First-principles data

According to SevenNet-l3i5 (machine-learned potential), Al2Nb (space group P6/mmm, #191) (lattice fixed to that of Al2Mo) has a lowest optical-branch frequency at the BZ center (negative for an imaginary mode) of 168.8 cm-1.
At the PBEsol level, TiSnS4 (space group P3m1) shows an electron band mass of 0.75 m_e.
At the PBEsol+D3(BJ) level, InGa2AlSe6 (space group Cm, #8) shows a computed band-gap energy of 0.46 eV.
At the PBE level, Pb2ZrSnO6 (space group P4mm, #99) shows a computed band-gap energy of 2.25 eV.
At the SevenNet-0 (machine-learned potential) level, CdFeSe2 (space group Cm, #8) (remark: doubtful) shows an average volume per atom of 26.2 Å^3/atom.
At the r2SCAN level, Fe3CoPtNi (space group P4mm, #99) shows an average volume per atom of 12.3 Å^3/atom.
At the PBE level, WTiV2O8 (space group P2/m, #10) (ε = +3% along [001], all other strain components zero) shows a total magnetic moment per atom of 0.28 μ_B/atom.
According to PBE+U, Sr2TiGeO6 (space group Fm-3m, #225) has a computed band-gap energy of 2.92 eV.